DFT-PBEsol predicts that NbRhPtCu [I-4m2] has a C13 of 206.3 GPa, a C33 of 367.3 GPa, a C44 of 121.2 GPa, a direction-averaged ωp of 5.171 eV, an ωp (basal plane) of 4.684 eV and a c-axis Drude plasma frequency of 6.028 eV.